HgCu7 (Fm-3m, no. 225) by r²SCAN => density of electronic states g(E) within roughly 0.2 eV on either side of the Fermi level 0.297 states/eV per atom, Hill shear modulus 36.63 GPa, aggregate Young's modulus Y (VRH) 101.4 GPa, second-order elastic constant C11 168.5 GPa, second-order elastic constant C12 135.5 GPa, second-order elastic constant C44 62.01 GPa
IrCoAl2 (P4/mmm, no. 123), ε_biax = +3% in the (001) plane by HSEsol => density of electronic states g(E) within roughly 0.2 eV on either side of the Fermi level 0.179 states/eV per atom, spin polarisation in the vicinity of the Fermi level 0.04 %, largest single-site spin moment (m_max) 0.970 μ_B
SrYMg4Pd2 (Amm2, no. 38) by PBEsol => density of electronic states g(E) within roughly 0.2 eV on either side of the Fermi level 0.590 states/eV per atom
CuZrP2 (P4/nmm), at 1.5 GPa by HSE06 => density of electronic states g(E) within roughly 0.2 eV on either side of the Fermi level 0.259 states/eV per atom